Calculated properties

## NbMo3O11 in P21/m
r²SCAN+U+rVV10 results
E_f: -2.11 eV atom⁻¹

## Ag₃O₄Sb in P4₁, NM calculation
r2SCAN results
E_f: -0.77 eV atom⁻¹

## PbMg39O40 in C2/m
r2SCAN results
E_f: -2.91 eV atom⁻¹

## CuGaS₃SeSn in C2/m
HSE06 results
E_f: -0.51 eV atom⁻¹

## P₁₅S₂ in P2₁/c
r²SCAN+rVV10 results
E_f: -0.01 eV atom⁻¹

## AcB₆ in P6̄m2
r2SCAN results
E_f: -0.12 eV atom⁻¹

## BeIn2SiO6 in C2
r2SCAN results
E_f: -2.37 eV atom⁻¹

## Cu₄GeLi in F4̄3m
PBEsol results
E_f: -0.01 eV atom⁻¹